First-principles data

crystal & symmetry & system & method & result \\
\hline
In$_{4}$Se$_{3}$S$_{2}$ & C2/m & - & r2SCAN+rVV10 & cell volume per atom 24 Å³ per atom \\
Dy$_{2}$O$_{3}$ & P$\bar{3}$m1 & T = 600 K & r²SCAN & size of cubic forces relative to harmonic forces in per cent for classical thermal motion 21; 4ph percentage of the scattering rate of heat-carrying modes 22; off-diagonal contribution to lattice thermal conductivity in percent 15 \\